First-principles data

* BiSb₃Te₆ (Cm), free-standing 2D crystal, 2-layer: LDA EA 4.62 eV
* PbI2 (Cmce), sheet, 2 layers: rev-vdW-DF2 EA 4.04 eV